| compound | space group | case | functional | result |
|---|---|---|---|---|
| CuGa2SiN4 | P-6m2, hexagonal | under biaxial strain of +2.25% in the (0001) plane | MACE-MPA-0 (machine-learned potential) | energy relative to the unstrained cell 13.61 meV/atom; mean in-plane stress, positive in tension 8.739 GPa |
| Sn2SSe | R-3m, rhombohedral | under biaxial strain of -3% in the (10-10) plane | TPSS | energy relative to the unstrained cell 11.14 meV/atom; mean in-plane stress, positive in tension -2.208 GPa |
| Hf2Zr2Se4Te3S | - | two-dimensional structure, uniaxial Δa/a0 = +1%, with a the shortest lattice vector | PBEsol | energy relative to the unstrained cell 0.695 meV/atom; uniaxial stress, positive in tension 0.571 N/m |
| Co2PdPtCu4 | P4mm | -0.75% biaxial strain in the (001) plane | MACE-MPA-0 (machine-learned potential) | energy relative to the unstrained cell 0.747 meV/atom; mean in-plane stress, positive in tension -1.279 GPa |
| Sc3AlN4 | C2/m, monoclinic | under biaxial strain of -0.8% in the (001) plane | PBEsol | energy relative to the unstrained cell 2.062 meV/atom; mean in-plane stress, positive in tension -3.952 GPa |
| Sn3S5Se | P3m1, trigonal | -3% strain applied along the [0001] axis | PBE+D3(BJ) | energy relative to the unstrained cell 2.416 meV/atom; uniaxial stress, positive in tension -0.981 GPa |
| MoSSe | - | two-dimensional structure, -2% in-plane biaxial strain | r2SCAN | energy relative to the unstrained cell 13.09 meV/atom; mean in-plane stress, positive in tension -3.438 N/m |
| MgZnO2 | P-4m2, tetragonal | under biaxial strain of -1% in the (001) plane | PBE+D4 | energy relative to the unstrained cell 0.689 meV/atom; mean in-plane stress, positive in tension -0.921 GPa |